Within RPBE, Mo grown pseudomorphically on Pd(110) (remark: the same calculation in r2SCAN+rVV10 missed its lab check on wetting; the slab's magnetism may be an artefact) is found to have a ΔE<sub>bury</sub> per atom (first ML beneath one substrate layer) of -0.99 eV. the gas-phase reaction AlBr3(NCMe) → AlBr3 + MeCN (NCMe: acetonitrile) was studied in a collision-limit estimate on ωB97M-V//PBE0-D3(BJ) (remark: not checked against measurements), where its log10 k<sub>∞</sub> (s⁻¹), upper bound, 200 °C equals 5.2, its log10 k<sub>∞</sub> (s⁻¹), upper bound, 300 °C equals 7.4 and its log10 k<sub>∞</sub> (s⁻¹), upper bound, 400 °C equals 8.9. Co-doped monoclinic ZrO<sub>2</sub> (P21/c) with Co on 6.25% of cation sites and charge-compensating vacancies on 3.12% of O sites (fully relaxed Zr<sub>30</sub>Co<sub>2</sub>O<sub>62</sub> supercell, one special quasi-random structure) was studied in DFT (r2SCAN) (remark: not checked against measurements), where its mean high-frequency relative permittivity equals 4.82. multilayer WS<sub>2</sub> with 8 layers in the AbA-BcB-CaC-AbA-BcB-CaC-AbA-BcB configuration (stacking sequence read from the bottom up, capital letters denote anions) was studied in optB86b-vdW (remark: not checked against measurements), where its difference in mean electrostatic potential at the atomic sites (layer 8 minus layer 7, counted from the bottom) equals -64.3 mV. AlH(CH<sub>3</sub>)<sub>2</sub>* → Al(CH<sub>3</sub>)<sub>2</sub>* + H* on Al/Ni-terminated NiAl(110) with 8.5 preadsorbed CO per nm² (lateral cell area: 0.94 nm²) was studied in RPBE//rev-vdW-DF2 (remark: this method puts whole depositions too far uphill; the products may have a lower form, or attract), where its ΔE<sub>r</sub> (each adsorbed species calculated separately) equals -0.51 eV. Substitutional Si on the Y sublattice paired with a single Y vacancy in YSi in Cmcm, No. 63 was studied in RPBE (remark: the same calculation in r2SCAN missed its lab check on diffusion in compounds; a lower path may exist), where its migration energy along a equals 1.50 eV, its diffusion activation energy Q along the a axis, defect formation plus migration, stoichiometric composition at 300 °C equals 5.66 eV, its a-direction migration barrier E<sub>m</sub> (reference: lowest metastable intermediate on the path) equals 1.38 eV, its migration energy E<sub>m</sub> (∥ b) equals 1.59 eV, its total diffusion barrier along the b axis including defect formation, at stoichiometry and 300 °C equals 5.76 eV and its migration barrier along the b axis relative to the lowest metastable state on the path equals 1.47 eV. Within HSE06-D3(BJ)//r2SCAN+rVV10, the reaction [C5H7O2]* + Hf(NMe2)4 → NMe2* + [C5H7O2]Hf(NMe2)3* (Hf(NMe2)4 = tetrakis(dimethylamido)hafnium) at a full inhibitor layer of acetylacetone (enol) (bound by Hacac + OH* → C5H7O2* + H2O; 3.1 per nm²) on amorphous Ta<sub>2</sub>O<sub>5</sub> film surface with an areal OH density of 4.7/nm² (slab cell with a surface area of 1.27 nm²) (remark: not checked against measurements; a product has no bond to the surface, and might desorb; one patch of a glass that a learned potential made; other bonds change too; the slab has a lower form) is found to have an E(adsorbed products) − E(separated reactants) of -1.02 eV. Within HSE06 on r2SCAN geometries, an H atom (neighbours Ga at 1.67 Å (which has 3 O), Zn at 1.71 Å (3 O); nearest O at 2.75 and 2.78 Å) at an O vacancy holding one H (charge -1; as H on metal; the missing O was bonded to 1 Ga and 2 Zn; nearest metals Ga at 1.8 Å, Zn at 2.0 Å, Zn at 2.6 Å, Zn at 3.2 Å and Zn at 3.7 Å) in In-Ga-Zn oxide (amorphous, 1:1:2 metal atomic ratio) (remark: such values missed their lab check, which had only other elements; a learned potential made the glass; it may ionize in a larger cell; metals trap two of the electrons, and in HSE06 such forms are almost never as stable as charge +1; includes a lasting rearrangement of the glass) is found to have a C_Q (e²qQ/h) of ²H of 0.077 MHz and an EFG tensor asymmetry of 0.26. Within B2GP-PLYP-D3(BJ)//ωB97X-D3(BJ), gaseous FeCl(CO)3 (name: tricarbonylchloroiron) (remark: a ground state's spin is unsure) is found to have a quartet-state electronic energy with respect to the doublet state of 0.43 eV. Ru at the Ga position in zinc blende GaP in F-43m, No. 216 (net magnetization 2 μB (q = -1), 3 μB (q = -2)) was studied in DFT (r2SCAN) (remark: the spin is unsure), where its configuration coordinate displacement ΔQ for the -1/-2 transition equals 1.80 amu^½ Å and its peak atomic displacement for the -1/-2 charge-state pair equals 0.10 angstrom. Within DFT (r2SCAN), an In atom (bonded to 6 O; 3.08 Å from the defect) at interstitial H (charge -1; as a hydroxyl; nearest metals In at 2.4 Å, In at 2.5 Å, In at 2.6 Å, Ga at 2.8 Å and In at 3.1 Å) in amorphous In-Ga-O with In:Ga = 2:1 (remark: not checked against measurements; a learned potential made the glass; the structure isn't a minimum in HSE06; it may ionize in a larger cell; metals trap two of the electrons, and in HSE06 such forms are almost never as stable as charge +1; without the cell's charged background, about 0.2 eV higher per unit of positive charge; with the core hole its sign may differ) is found to have an initial-state contribution to the In 1s binding energy shift from the average over In atoms in the defect-free film of -0.53 eV and an initial-state In 1s core-level shift (CLS) from the same atom's binding energy in the pristine structure of 0.05 eV. Within LAK on r2SCAN geometries, an O atom (bonded to 2 In, 1 Ga and 1 Zn at 1.86 to 2.27 Å) in amorphous InGaZnO4 (cooled at 3 K/ps) (defect-free, quenched sample 4) (remark: such values missed their lab check; a learned potential made the glass) is found to have a ¹⁷O quadrupole coupling C_Q (eQV_zz/h) of -2.34 MHz. Within binary-encounter-Bethe (BEB) theory on Hartree-Fock orbitals with an ωB97M-V threshold, gaseous SnH3(OiPr) (name: trihydrido(isopropoxo)tin) (remark: not checked against measurements) is found to have a total electron impact ionisation cross-section at 70 eV of 14.3 Å², a total electron impact ionisation cross-section at 100 eV of 13.8 Å², a total electron impact ionisation cross-section at 200 eV of 10.9 Å², a total electron impact ionisation cross-section at 500 eV of 6.37 Å² and a total electron impact ionisation cross-section at 1000 eV of 3.85 Å². Within r2SCAN-D4//ωB97X-D3(BJ), the electron-induced loss of a singly charged chlorine cation from gas-phase SiCl<sub>2</sub>I<sub>2</sub> leaving neutral SiClI<sub>2</sub> and 2 free electrons (remark: not checked against measurements) is found to have a thermodynamic energy threshold E<sub>thr</sub> at 0 K of 17.29 eV. Within DFT (r2SCAN), an In atom (bonded to 4 O and 1 H; to 4 O without the defect; 1.96 Å from the defect) at interstitial H (charge -1; as H on metal; nearest metals Zn at 1.7 Å, In at 2.0 Å, Zn at 3.0 Å, In at 3.0 Å and Zn at 3.5 Å) in In-Ga-Zn oxide (amorphous, 2:1:3 metal atomic ratio) (remark: not checked against measurements; a learned potential made the glass; usually not the lowest form at this charge; without the cell's charged background, about 0.2 eV higher per unit of positive charge; with the core hole its sign may differ) is found to have an initial-state contribution to the In 1s binding energy shift from the average over In atoms in the defect-free film of 0.23 eV and an initial-state In 1s core-level shift (CLS) from the same atom's binding energy in the pristine structure of -0.17 eV. Si interstitial migration in Ti<sub>2</sub>N in P4<sub>2</sub>/mnm, No. 136 was studied in DFT (r2SCAN), where its μ(Si) in the lowest-energy state equals 0.0 μ_B, its defect-induced volume change upon relaxation, lowest-energy state equals 19.1 Å^3 and its shortest Si-Ti distance in the lowest-energy state equals 2.27 angstrom. SiH<sub>2</sub>I<sub>2</sub>(ads) on NiSi(111) with Ni/Si termination was studied in rev-vdW-DF2 (remark: this method missed its lab check on binding energies; some starts fell apart, so it may be short-lived), where its harmonic Gibbs free energy of adsorption at 10 Pa and 200 °C equals 0.60 eV, its harmonic Gibbs free energy of adsorption at 10 Pa and 300 °C equals 0.86 eV and its harmonic Gibbs free energy of adsorption at 10 Pa and 400 °C equals 1.11 eV. A surface Si atom (bonded to 3 Si, and to C of the adsorbate; level with the adsorbate-free surface's top heavy atom) beside reacted C2H4 (turned into C2H5 (with H from the slab, on Si)) on (2×1)-reconstructed Si(100) surface with each dimer atom capped by one H (surface coverage 0.85 nm⁻²) was studied in r2SCAN+rVV10 (remark: other products may be lower), where its length of the shortest silicon–silicon bond equals 2.36 angstrom, its longest Si–Si bond length equals 2.40 angstrom and its length of the Si-C bond to the adsorbed species equals 1.89 angstrom. An unsupported Ø 0.42 nm nanowire with [111] axial orientation, made of Mo<sub>3</sub>Si in Pm-3n, No. 223 (wire stoichiometry Mo<sub>6</sub>Si<sub>2</sub>, 8 atoms in the 1D unit cell) was studied in DFT (r2SCAN) (remark: partly reconstructed from the ideal cut), where its average change in bond distances from the unrelaxed bulk cut to the optimized geometry equals -1.5 % and its maximum internuclear distance across the wire equals 2.6 angstrom. Within r2SCAN+rVV10, perovskite (CaTiO<sub>3</sub>)_8 containing 4 substitutional Sn at Ti positions (space group P1, single quasi-random configuration, relaxed stress-free cell, referred to pseudocubic axes a ≤ b ≤ c) (remark: not checked against measurements; includes local shifts around the defects) is found to have an average polar displacement of Ti along a of 0.023 angstrom, an avg. Ti polar shift ∥ b of 0.052 angstrom and an average Ti polar off-centering along c of 0.049 angstrom. Within r2SCAN + T-matrix and Boltzmann transport, Ge at the In position in bixbyite In<sub>2</sub>O<sub>3</sub> (1 × 10²⁰ cm⁻³ defects in the +1 charge state on S<sub>6</sub> indium sites, excluding phonon scattering by free carriers) (remark: this method missed its lab check on dopants that give free carriers; the defect's scattering is probably a little low) is found to have a phonon thermal conductivity at room temperature with defect-induced force-constant changes but no mass difference of 13.0 W/mK. gaseous In(vinyl)3 (name: trivinylindium) was studied in binary-encounter-Bethe (BEB) theory on Hartree-Fock orbitals with an ωB97M-V threshold (remark: not checked against measurements), where its Maxwellian EII rate coefficient at kT_e = 2 eV equals 7.4e-16 m³/s, its Maxwellian EII rate coefficient at kT_e = 3 eV equals 5.2e-15 m³/s, its Maxwellian EII rate coefficient at kT_e = 5 eV equals 3e-14 m³/s and its Maxwellian EII rate coefficient at kT_e = 10 eV equals 1.4e-13 m³/s. The reaction Zr* + 4 F* + 2 Si(CH3)3(OCH3)(g) → Zr vacancy + ZrF2(OCH3)2(g) + 2 SiF(CH3)3(g) at a top Zr atom (originally bonded to 6 F) on β-ZrF<sub>4</sub> (-111) surface (A = 1.80 nm² per surface cell) was studied in HSE06-D3(BJ)//r2SCAN+rVV10 (remark: r2SCAN+rVV10 missed its lab check on which materials etch), where its overall reaction energy per removed atom equals 2.13 eV. CNH* dissociation to CN* + H* at the (0001) surface of cobalt was studied in r2SCAN+rVV10//rev-vdW-DF2 (remark: not checked against measurements), where its ΔE<sub>r</sub> (each adsorbed species calculated separately) equals -0.73 eV.